Calculated properties

According to r2SCAN meta-GGA, InB3Sb4 in R3m (at 10 GPa) has a density of states within about 0.2 eV of the Fermi energy of 0.246 states/eV per atom.
According to r2SCAN meta-GGA, rhombohedral SrAg2Ga in R-3m (-0.8% [1-100] uniaxial strain) has a density of states within about 0.2 eV of the Fermi energy of 0.467 states/eV per atom, a ⟨vF⟩ of 7.059 10⁵ m/s, an elastic strain energy of 0.479 meV atom⁻¹ and an axial stress under uniaxial loading (tensile positive) of -0.637 GPa.